Calculated properties

compound & system & functional & remark & result \\
\hline
the gas-phase ion-pair formation e⁻ + AuMe(PF3) → Au(PF3)⁺ + CH3⁻ + e⁻ & - & r²SCAN-D4//ωB97X-D3(BJ) & not checked against measurements & thermodynamic energy threshold E$_{thr}$ at 0 K 10.68 eV \\
Ni substituting for Al at the coincidence interface of NiAl(110) with bcc Ta(110) & a single antisite atom per 0.70 nm², 2:3 in-plane cell ratio, misoriented by 0°, Ta strained 0.1%/0.1% & r2SCAN meta-GGA & not checked against measurements; an idealized interface, with no sites tried inside the Ta; the conductor would break within itself first & antisite free-surface segregation energy, NiAl fracture surface vs bulk NiAl substitutional site (negative if favourable) 0.03 eV \\
W(110) with 0.9 Cl per nm² on its terrace & etch step *WOCl + *Cl → WOCl2(g) (the W is an adatom, and takes Cl from the terrace), 1.13 nm² cell & transition-state theory on r²SCAN+rVV10 & not checked against measurements; a higher saddle may lie on the way; a lower path may exist; the products lie above the transition state & log10 k for crossing the barrier at 25 °C (k in s⁻¹) -10.5; log10 k for crossing the barrier at 250 °C (k in s⁻¹) -0.4; log10 k for crossing the barrier at 600 °C (k in s⁻¹) 5.0 \\
CH$_3$CH$_2$CH$_2$CH$_3$(ads) → CH$_3$CH$_2$CH$_2$CH$_2$(ads) + H(ads) on the Ir(111) surface & - & harmonic transition-state theory on rev-vdW-DF2 & this method missed its lab check on barriers & log10(k$_1$/s⁻¹), forward step, T = 200 °C 7.0; log10(k$_1$/s⁻¹), forward step, T = 300 °C 7.9; log10(k$_1$/s⁻¹), forward step, T = 400 °C 8.5; log10 of the reverse rate coefficient in s⁻¹ per surface site at 300 °C, for unit coverages of the reacting species 6.8; log10 of the reaction probability per gas-surface collision at 300 °C -3.3 \\
reaction Rh(acac)(cod)* → Rh(cod)* + acac* on Rh(111) precovered with 5.1 H per nm² & 1.57 nm² cell, acac: acetylacetonate, cod: 1,5-cyclooctadiene & RPBE//rev-vdW-DF2 & DFT didn't follow the whole path; an earlier saddle may be higher; the clean surface's value is doubtful & transition-state energy relative to that on the clean surface, both referenced to the gas phase 0.30 eV \\
single gas-phase pair of neutral Fe and Br atoms & lowest state found, classical two-body scattering using the repulsive portion of V(R), COM collision energy & scalar-relativistic PBE0 & not checked against measurements & momentum-transfer cross section at 100 eV 3.76 Å²; momentum-transfer cross section at 300 eV 2.36 Å²; momentum-transfer cross section at 1000 eV 1.27 Å²; momentum-transfer cross section at 3000 eV 0.634 Å² \\
cubic STO & zinc interstitial defect & r²SCAN with HSE06 band edges & a further charge may be stable; a lower state may be missing & highest stable charge state 2 e; minimum stable charge q$_{min}$ 0.00 e \\
CHCHCHCH* + O* → CHCHCHC* + OH* on Mo(110) & - & RPBE//rev-vdW-DF2 & - & activation barrier with respect to the separately adsorbed reactants 1.28 eV \\